DFT results

Within r²SCAN, a Ga atom (bonded to 4 O; 2.53 Å from the defect) at interstitial H (charge +1; as a hydroxyl; nearest metals Ga at 2.4 Å, Ga at 2.5 Å, Ga at 2.7 Å, Ga at 2.7 Å and In at 3.5 Å) in amorphous InGaO_x (In/Ga = 1/5) (remark: not checked against measurements; a learned potential made the glass; includes a lasting rearrangement of the glass; without the cell's charged background, about 0.2 eV higher per unit of positive charge; with the core hole its sign may differ) is found to have a Ga 1s binding energy shift without final-state effects, relative to the Ga average in the defect-free film of -0.16 eV and a Ga 1s BE shift (initial state only, same atom, defective minus pristine) of -0.13 eV. Within r²SCAN, a Ga atom (bonded to 5 O; to 4 O without the defect; 3.89 Å from the defect) at an O vacancy holding two H (charge +2; as one H on metal and a hydroxyl; the missing O was bonded to 2 Ga and 1 Zn; nearest metals Ga at 1.9 Å, Ga at 1.9 Å, Ga at 3.5 Å, Zn at 3.8 Å and Ga at 3.8 Å) in amorphous GaZnO_x (Ga/Zn = 1/1) (remark: not checked against measurements; a learned potential made the glass; includes a lasting rearrangement of the glass; without the cell's charged background, about 0.2 eV higher per unit of positive charge; with the core hole its sign may differ) is found to have a Ga 1s binding energy shift without final-state effects, relative to the Ga average in the defect-free film of 0.10 eV and a Ga 1s BE shift (initial state only, same atom, defective minus pristine) of 0.06 eV.